First-principles data

With r²SCAN, we obtain for Zr2Cu2In (space group P42/mnm) an average QTAIM charge of Zr of 1.36 e, an average QTAIM charge of Cu of -1.09 e and an average QTAIM charge of In of -0.54 e.
With HSE06, we obtain for CaMnF5 (space group #14) a computed E_gap of 4.0 eV.
With r²SCAN, we obtain for Sr3Ag4Al2 (space group #12) an unscreened Drude ħω_p of 3.19 eV, a minimum unscreened plasma energy over polarizations of 2.43 eV, a lowest-energy plasmon of 8.53 eV, a quasi-static Q_LSPR (−ε1/ε2) at 633 nm of 0.60, a solar-weighted absorptance of an optically thick sample of 34 % and a visible light transmittance of a 10 nm film of 32 %.
Calculations on BaCaMgSbAs (space group #36) with r²SCAN+rVV10 yield a 4s-projected electron count per As site in the occupied bands of 1.8, a centre of gravity of the occupied As 4s states with respect to the top of the valence band of -9.87 eV, a 4p-projected electron count per As site in the occupied bands of 5.0 and a centre of gravity of the occupied As 4p states with respect to the top of the valence band of -1.74 eV.
Calculations on Ag2MnTi2S6 (space group P-31m) with r²SCAN yield an electron density-of-states effective mass of 2.1 m₀, an electron effective density of states (Nc) at 300 K of 7.5e+19 per cm³, an energy of the next same-spin conduction band above the lowest conduction band of 0.00 eV, a mh* of 1.8 m₀, a hole density-of-states effective mass of 2.7 m₀ and an effective DOS Nv (T = 300 K) of 1.1e+20 per cm³.
With r²SCAN shifted to the HSE06 gap, we obtain for Ba2(C3O3N3)(OCN) (space group #2) a long-wavelength refractive index of 1.79, an ε∞ of 3.21, an index of refraction at 589 nm of 1.82, a Δn(λ → ∞) of 0.353, an optical birefringence at 589 nm of 0.379 and an Abbe number Vd of 38.
Calculations on GdHg3 (space group #194) with r²SCAN yield a Re(ε) at 633 nm of -8.9 and an imaginary dielectric function ε2(633 nm) of 14.
With r²SCAN+rVV10, we obtain for La6AsSe5 (space group C2/m) a CIE L* of 46, a CIELAB a* of -3, a CIELAB b* of -3 and a CIE 1976 a,b chroma of 4.
With r²SCAN, we obtain for Cu2C5NH4SCl (space group #7) a magnitude of the S quadrupole coupling constant of 28.6 MHz, a highest-frequency S NQR line of 14.6 MHz, a chlorine electric field gradient (Vzz) of 7.31 ×10²¹ V/m², an electric field gradient asymmetry η at the chlorine nucleus of 0.77, a magnitude of the Cl quadrupole coupling constant of 14.4 MHz and a highest-frequency Cl NQR line of 7.90 MHz.
With r²SCAN, we obtain for Pd2PtAl (space group #140) a CIE L* of 83, a CIELAB a* of -3, a CIELAB b* of 4 and a CIE 1976 a,b chroma of 5.
With r²SCAN+rVV10, we obtain for rubidium tetraiodozincate (space group #11) an electron density-of-states effective mass of 0.47 m₀, an electron effective density of states (Nc) at 300 K of 8e+18 per cm³, an E_CB2 − E_CB1 of 0.51 eV, a mh* of 0.93 m₀, a hole density-of-states effective mass of 2.3 m₀ and an effective DOS Nv (T = 300 K) of 8.9e+19 per cm³.
Calculations on Zr4FeCo3 (space group #139) with r²SCAN yield a spontaneous magnetization of 0.29 T and a spin polarization at the Fermi level of 58 %.
Calculations on La2Pt3In5 (space group #36) with r²SCAN yield a computed E_gap of 0.0 eV.
With r²SCAN, we obtain for TiRuRh6 (space group #123) a computed E_gap of 0.0 eV.
Calculations on CeCrPO (space group #129) with r²SCAN yield a net magnetization of 0.0 μ_B/atom.
With r²SCAN, we obtain for Y3MgZn2 (space group P4/mmm) an average Bader volume of Y of 19.5 Å^3, an average Bader volume of Mg of 28.7 Å^3 and an average Bader volume of Zn of 29.4 Å^3.